compound, symmetry, system, method, remark, defect formation energy [eV]
ZrRh3Ge2, P63/mmc, "neutral O interstitial, 36-atom cell, from the pure elements", PBEsol, -, -1.44
HfSiS, P4/nmm, "V_Hf^{0} center, vs. pure elements, 24 atoms/cell", r2SCAN, doubtful, 4.34
CaAl2S2Se2, Cccm, "S_Se^{0} center, vs. pure elements, 56 atoms/cell", PBEsol, -, -0.42
Y3AlN, Cmcm, "V_Y^{0} center (14-fold site), vs. pure elements, 30 atoms/cell", PET-OMAD-S (machine-learned potential), -, 2.44
In8N3As5, Pmm2, "V_In^{0} center (site 5 of 5), vs. pure elements, 32 atoms/cell", r2SCAN, -, 2.95
BaInO3, Pm-3m, "neutral Ba-on-In antisite, 35-atom cell, from the pure elements", r2SCAN, -, 1.53
SrRhO6At, P312, "Sr_i^{0} center, vs. pure elements, 27 atoms/cell", PBEsol, -, -2.83
Rh3Ni, Pmmm, "Ni_Rh^{0} center (next to 2 Ni and 10 Rh), 32-atom supercell, Rh-rich conditions", LDA, doubtful: it includes the strain energy of another functional's geometry, 0.21